Compound, Case, Method, Remark, Result
amorphous HfO2 surface bearing 6.7 OH groups per nm², "reaction O-H* + HfCp2Me2 → O-Hf(C5H5)Me2* + CpH (HfCp2Me2 = bis(cyclopentadienyl)dimethylhafnium) at a full inhibitor layer of acetylacetone (enol) (bound by Hacac + OH* → C5H7O2* + H2O; 3.3 per nm²), simulation cell cross-section 1.19 nm²", HSE06-D3(BJ)//r²SCAN+rVV10, "not checked against measurements; from a constrained structure, not a true saddle; one patch of a glass that a learned potential made", "ΔE_TS (vs. separated reactants) 3.51 eV; E_a from the adsorbed state 4.21 eV; E_TS(inhibited) − E_TS(uninhibited), each at its best site 3.65 eV"
bare (110) face of tungsten, "reaction Hf(MeCp)2Me(OMe) → C14H19HfO* + H* (by C-H scission; Hf(MeCp)2Me(OMe) = methoxo(methyl)bis(methylcyclopentadienyl)hafnium) at a full inhibitor layer of acetic acid (bound by AcOH → C2H3O2* + ½ H2; 7.4 per nm²), simulation cell cross-section 1.48 nm²", r²SCAN+rVV10, "not checked against measurements; from a constrained structure, not a true saddle; the inhibitors move aside, over an unknown barrier", "ΔE_TS (vs. separated reactants) 4.16 eV; E_a from the adsorbed state 4.81 eV; E_TS(inhibited) − E_TS(uninhibited), each at its best site 7.10 eV"
bare (0001) face of ruthenium, "reaction Hf(NMe2)4 → Hf(NMe2)3* + NMe2* (Hf(NMe2)4 = tetrakis(dimethylamido)hafnium) at a full inhibitor layer of 3-hexyne (bound by hexyne → C6H9* + ½ H2; 3.2 per nm²), simulation cell cross-section 1.57 nm²", r²SCAN+rVV10, "not checked against measurements; from a constrained structure, not a true saddle", "ΔE_TS (vs. separated reactants) 2.53 eV; E_a from the adsorbed state 3.41 eV; E_TS(inhibited) − E_TS(uninhibited), each at its best site 5.72 eV"
amorphous SiO2 with 4.1 OH per nm², "reaction [C2H2N3]* + HfCl4 → Cl* + [C2H2N3]HfCl3 at a full inhibitor layer of 1,2,4-triazole (bound by triazole + OH* → C2H2N3* + H2O; 3.4 per nm²), less one molecule per cell,, 1.45 nm² cell", ωB97M-V//r²SCAN+rVV10, not checked against measurements; one patch of a glass that a learned potential made; the slab has a lower form, "ΔE_TS (vs. separated reactants) -0.17 eV; E_a from the adsorbed state 1.64 eV; reaction energy with the products still adsorbed, referenced to the separated reactants -1.40 eV; ΔE_r for non-interacting reactants going to non-interacting products 0.28 eV"
a-Si3N4 with 4.3 NH2/nm² and 4.3 NH/nm², "reaction N-H* + Hf(OtBu)4 → N-Hf(OtBu)3* + tBuOH (Hf(OtBu)4 = tetrakis(tert-butoxo)hafnium) at a full inhibitor layer of acetic acid (bound by AcOH + NH2* → C2H3O2* + NH3; 4.3 per nm²), simulation cell cross-section 1.16 nm²", rev-vdW-DF2//r²SCAN+rVV10, "not checked against measurements; from a constrained structure, not a true saddle; its edge-sharing tetrahedra may be unusually reactive; one patch of a glass that a learned potential made; the slab has a lower form", "ΔE_TS (vs. separated reactants) 1.99 eV; E_TS(inhibited) − E_TS(uninhibited), each at its best site 2.64 eV"
amorphous Al2O3 surface bearing 7.2 OH groups per nm², "reaction O-[C3H9Si]* + AlMe3 → O-AlMe2* + [C3H9Si]Me (AlMe3 = trimethylaluminium) at a full inhibitor layer of (dimethylamino)trimethylsilane (bound by SiMe3(NMe2) + H* → SiC3H9* + C2H7N; 2.7 per nm²), simulation cell cross-section 1.11 nm²", r²SCAN+rVV10, not checked against measurements; one patch of a glass that a learned potential made; the slab has a lower form, "ΔE_TS (vs. separated reactants) 0.51 eV; E_a from the adsorbed state 1.41 eV; reaction energy with the products still adsorbed, referenced to the separated reactants -0.58 eV; ΔE_r for non-interacting reactants going to non-interacting products -0.02 eV"
bare TiN(100), "reaction [C5H7O2]* + Ru(dmbd)(CO)3 → [C5H7O2]Ru(dmbd)(CO)2* + CO (Ru(dmbd)(CO)3 = tricarbonyl(2,3-dimethylbutadiene)ruthenium) at a full inhibitor layer of acetylacetone (enol) (bound by Hacac → C5H7O2* + ½ H2; 3.4 per nm²), 1.78 nm² cell", rev-vdW-DF2//r²SCAN+rVV10, "not checked against measurements; from a constrained structure, not a true saddle", ΔE_TS (vs. separated reactants) 5.19 eV